Computed values

| Compound | Symmetry | System | Theory | Remark | Result | experiment |
|---|---|---|---|---|---|---|
| tetragonal ordered CdS0.5Se0.25Te0.25 | I-4m2, No. 119 | - | r2SCAN | - | E_f -0.57 eV atom⁻¹ | - |
| rhombohedral Cs2TiCl3Br3 | R3m, No. 160 | external pressure of 4.5 GPa | PBEsol | without LO-TO splitting | highest-frequency Γ mode without LO–TO splitting 332 1/cm | - |
| hcp Au | P63/mmc | +0.8% biaxial strain in the (11-20) plane | PBEsol+SOC | doubtful | mean density of states in a window of roughly ±0.2 eV centred on E_F 0.337 states/eV per atom | - |
| monoclinic Ta3VO10 | Pm, No. 6 | - | vdW-DF-C09 | doubtful | m_e* 2.83 m_e | - |
| ordered AlSe0.5S0.5 | - | freestanding sheet | r2SCAN | - | lowest ω_opt(Γ) (< 0 if imaginary) 77.13 1/cm | - |
| monoclinic V3Mn3Pb2 | Pm, No. 6 | - | MACE-MPA-0 (machine-learned potential) | - | lowest ω_opt(Γ) (< 0 if imaginary) 49.07 1/cm | - |
| NaTi2CSb | P4/mmm | - | MACE-MPA-0 (machine-learned potential) | - | volume per atom 17.0 Å³ per atom | - |
| zinc-blende AlP | F-43m | +1.12% shear strain between [110] and [001] | PBE0 | - | calculated min. direct gap 5.027 eV | unstrained AlP (zincblende, F-43m): smallest direct gap 3.63 eV (4 K, optical) |